First-principles data

Compound & Space group & Case & Theory & Remark & Result \\
\hline
Ga$_4$NP$_2$Sb & Pm, No. 6 & - & GGA-PBEsol & - & ΔH$_f$ -0.12 eV per atom \\
C$_2$H$_6$Cl$_5$SeTa & Cmc2$_1$, No. 36 & (001) biaxial strain, ε = +2% & r²SCAN+D3(BJ) & - & calculated E$_{gap}$ 2.55 eV \\
AgCuMn$_4$Pt$_2$ & C222, No. 21 & (001) biaxial strain, ε = +1% & r²SCAN & - & net magnetization 0.00 μ_B/atom \\
ZrSnSSe3 & Cm & +0.8% biaxial strain in the (100) plane & HISS & doubtful & calculated E$_{gap}$ 0.63 eV \\
YTaO$_4$ (yttrium tantalate) & Cmc2$_1$, No. 36 & lattice parameters set to BiTaO$_4$ values & r²SCAN & doubtful & reciprocal of the direction-averaged inverse hole effective mass 3.146 m_e \\
Pb$_2$S$_3$Sn & Immm, No. 71 & - & GGA-PBEsol & - & ΔH$_f$ -0.53 eV per atom \\
Ge$_4$Pt$_2$Ta$_3$Zr & P$\bar{1}$, No. 2 & - & SG4 & doubtful: it includes the strain energy of another functional's geometry & ΔH$_f$ -0.51 eV per atom \\
Co$_2$IrRhTa$_4$ & Amm2, No. 38 & lattice parameters set to Zr$_4$IrRhCo$_2$ values & r²SCAN & - & net magnetization 0.46 μ_B/atom \\